Calculated properties

DFT (r2SCAN) gives VNbB3 (Cmcm, no. 63) a shear elastic modulus of 232 GPa and a Young's modulus of elasticity of 550 GPa.

DFT (r2SCAN) gives La3ZnO (Imma) a shear elastic modulus of 24 GPa and a Young's modulus of elasticity of 64 GPa.